Computed values

Calculations on polar orthorhombic (Pca21) Hf0.5Zr0.5O2 with Ca on 6.25% of the cation sites and Ta on 12.5% of the cation sites (stress-free, one quasi-random Hf13Zr13Ta4Ca2O64 cell, single domain, axis 1 the long one and 3 along the polarization as counted from fluorite) with HSE (remark: not checked against measurements) yield an elastic stiffness constant C11 of 320 GPa, an elastic stiffness constant C22 of 387 GPa, an elastic stiffness constant C33 of 375 GPa, an elastic stiffness constant C23 of 125 GPa, an elastic stiffness constant C13 of 89 GPa and an elastic stiffness constant C12 of 122 GPa.

With DFT-LDA, we obtain for Mg and Sn co-doped wurtzite GaN (12.5% and 12.5% of cation sites, respectively) (stress-free, one quasi-random Ga36Mg6Sn6N48 cell, single domain) (remark: not checked against measurements) an elastic stiffness constant C11 of 318 GPa, an elastic stiffness constant C12 of 128 GPa, an elastic stiffness constant C13 of 98 GPa, an elastic stiffness constant C33 of 332 GPa and an elastic stiffness constant C44 of 83 GPa.

With r²SCAN+rVV10, we obtain for polar ZrO₂ (Pca2_1, No. 29) with 12.5% Al occupancy of the cation positions, the dopants grouped on adjoining sites and 3.12% of the O positions left empty to compensate (stress-free, Zr28Al4O62 cell, single domain, axis 1 the long one and 3 along the polarization as counted from fluorite) (remark: not checked against measurements) an elastic stiffness constant C11 of 276 GPa, an elastic stiffness constant C22 of 336 GPa, an elastic stiffness constant C33 of 349 GPa, an elastic stiffness constant C23 of 94 GPa, an elastic stiffness constant C13 of 68 GPa and an elastic stiffness constant C12 of 98 GPa.

With r²SCAN, we obtain for polar orthorhombic (Pca21) Hf₀.₂₅Zr₀.₇₅O₂ with Ga on 6.25% of the cation sites and compensating vacancies on 1.56% of the O sites (stress-free, one quasi-random Zr23Hf7Ga2O63 cell, single domain, axis 1 the long one and 3 along the polarization as counted from fluorite) (remark: not checked against measurements) an elastic stiffness constant C11 of 306 GPa, an elastic stiffness constant C22 of 382 GPa, an elastic stiffness constant C33 of 391 GPa, an elastic stiffness constant C23 of 130 GPa, an elastic stiffness constant C13 of 93 GPa and an elastic stiffness constant C12 of 119 GPa.

Calculations on polar o-ZrO₂ co-doped with cation-site Sc (6.25%) and anion-site H (3.12%) (stress-free, one quasi-random Zr30Sc2O62H2 cell, single domain, axis 1 the long one and 3 along the polarization as counted from fluorite) with r²SCAN+rVV10 (remark: not checked against measurements) yield an elastic stiffness constant C11 of 369 GPa, an elastic stiffness constant C22 of 377 GPa, an elastic stiffness constant C33 of 373 GPa, an elastic stiffness constant C23 of 125 GPa, an elastic stiffness constant C13 of 109 GPa and an elastic stiffness constant C12 of 143 GPa.

Calculations on polar orthorhombic (Pca21) Hf₀.₅Zr₀.₅O₂ with Tm on 12.5% of the cation sites and compensating vacancies on 3.12% of the O sites (stress-free, one quasi-random Hf14Zr14Tm4O62 cell, single domain, axis 1 the long one and 3 along the polarization as counted from fluorite) with r²SCAN (remark: not checked against measurements) yield an elastic stiffness constant C11 of 328 GPa, an elastic stiffness constant C22 of 382 GPa, an elastic stiffness constant C33 of 387 GPa, an elastic stiffness constant C23 of 131 GPa, an elastic stiffness constant C13 of 109 GPa and an elastic stiffness constant C12 of 139 GPa.

With HSE, we obtain for polar o-Hf₀.₅Zr₀.₅O₂ co-doped with cation-site La (12.5%) and anion-site F (6.25%) (stress-free, one quasi-random Hf14Zr14La4O60F4 cell, single domain, axis 1 the long one and 3 along the polarization as counted from fluorite) (remark: not checked against measurements) an elastic stiffness constant C11 of 271 GPa, an elastic stiffness constant C22 of 356 GPa, an elastic stiffness constant C33 of 364 GPa, an elastic stiffness constant C23 of 130 GPa, an elastic stiffness constant C13 of 88 GPa and an elastic stiffness constant C12 of 110 GPa.

With r²SCAN, we obtain for polar Pca2₁ HfO₂ with cation-site fractions of 6.25% Ca and 6.25% W (stress-free, one quasi-random Hf28Ca2W2O64 cell, single domain, axis 1 the long one and 3 along the polarization as counted from fluorite) (remark: not checked against measurements) an elastic stiffness constant C11 of 332 GPa, an elastic stiffness constant C22 of 384 GPa, an elastic stiffness constant C33 of 381 GPa, an elastic stiffness constant C23 of 123 GPa, an elastic stiffness constant C13 of 96 GPa and an elastic stiffness constant C12 of 124 GPa.